Calculated properties

We ran LDA on chalcopyrite BeSnAs2 (space group I-42d) (+0.5% uniaxial strain along [110]) and found that its calculated band gap is 0.57 eV.
We ran PBE on Mg4MnO5 (space group I4/mmm, no. 139) and found that its calculated band gap is 0.00 eV.
We ran GW (G0W0@PBE) on ordered Zr0.5Hf0.5O2 (space group P-4m2, no. 115) and found that its calculated band gap is 5.82 eV.
We ran r2SCAN on Ba2NbO6Sc (space group P4/mmm, no. 123) (+3% (001) biaxial strain) and found that its calculated band gap is 0.88 eV.